DFT results

1. Ni3Al2Sn (P-3m1): LDA volume 13 Å³/atom
2. BiY4La4Sb3 (I4mm, tetragonal): PBEsol volume 30 Å³/atom